Simulation summary

the reaction O2* → 2 O* on Ir(111) precovered with 1.2 (Cp) per nm², 1.61 nm² cell
functional: RPBE//rev-vdW-DF2
remark: any barrier to entering the layer is left out
energy of the activated complex relative to the reactant in the gas phase: -0.77 eV

dissociation of adsorbed HCOOH into adsorbed HCOO and H on Ru(0001) with 1.3 preadsorbed Cp ligands per nm², 1.59 nm² cell
functional: optB88-vdW//rev-vdW-DF2
remark: the same calculation in rev-vdW-DF2 missed its lab check on clean surfaces' barriers; any barrier to entering the layer is left out
energy of the activated complex relative to the reactant in the gas phase: -0.68 eV

formation of Mo(CO)5* and CO* from Mo(CO)6* on the (110) facet of Mo already carrying 9.1 CO* per nm², 1.75 nm² cell
functional: r2SCAN+rVV10//rev-vdW-DF2
remark: the same calculation in rev-vdW-DF2 missed its lab check on clean surfaces' barriers; any barrier to entering the layer is left out
energy of the activated complex relative to the reactant in the gas phase: -2.17 eV

reaction Rh(EtCp)(cod)* → Rh(cyclo[C(CHCH3)CHCHCHCH])(cod)* + H* on Rh(211) precovered with 7.9 O per nm², 1.78 nm² cell, cod: 1,5-cyclooctadiene
functional: optB88-vdW//rev-vdW-DF2
remark: the same calculation in rev-vdW-DF2 missed its lab check on clean surfaces' barriers; the barrier may be too high, as the path starts above the reactants' lowest state; the surface itself rearranges; the layer rearranges into a higher form than its reference, and a lower one may exist; any barrier to entering the layer is left out
energy of the activated complex relative to the reactant in the gas phase: -0.31 eV

the reaction Cu(hfac)(vtms)* → Cu(CF3C(O)CC(CF3)O)(vtms)* + H* on Al-terminated θ-CuAl2(001) precovered with 15.9 Al per nm², 1.83 nm² cell, hfac: hexafluoroacetylacetonate, vtms: vinyltrimethylsilane, SiC5H12
functional: rev-vdW-DF2
remark: this method missed its lab check on clean surfaces' barriers; the barrier may be far too high, as the path may not begin at the reactant's lowest pose
energy of the activated complex relative to the reactant in the gas phase: -0.50 eV

reaction Nb(CH3)3Cl2* → Nb(CH3)3Cl* + Cl* on Si-terminated NbSi2(10-12) precovered with 3.3 N(CH3)2 per nm², 1.53 nm² cell
functional: optB88-vdW//rev-vdW-DF2
remark: the same calculation in rev-vdW-DF2 missed its lab check on clean surfaces' barriers; the surface itself rearranges; the search may have missed a lower arrangement of the layer
energy of the activated complex relative to the reactant in the gas phase: -0.64 eV
ΔΔE_TS (covered − clean, each vs. gas phase): 0.66 eV